Within HISS, H_i defect in amorphous In-Ge oxide, cation ratio In:Ge = 5:1 (remark: a learned potential made the glass; not checked against measurements) is found to have a standard deviation over samples of the transition level (+1/-1, between each charge's most stable site, counting only the hydride at -1) of 0.19 eV.

H_i defect in amorphous In-W oxide, cation ratio In:W = 14:1 was studied in HSE06 hybrid DFT (remark: a learned potential made the glass; not checked against measurements; the RPA puts such levels lower in energy; single trapped electrons weren't searched, and may be lower in hybrids), where its standard deviation over samples of the transition level (+1/-1, between each charge's most stable site, counting only the hydride at -1) equals 0.17 eV.

interstitial H in amorphous In-Al-Zn oxide (In:Al:Zn = 3:1:2) was studied in HSE06 (relaxed in HSE06) (remark: a learned potential made the glass; not checked against measurements; the RPA puts such levels lower in energy; some of its traps are shallow in r2SCAN, and may ionise in a larger cell), where its standard deviation over samples of the transition level (+1/-1, between each charge's most stable site) equals 0.09 eV.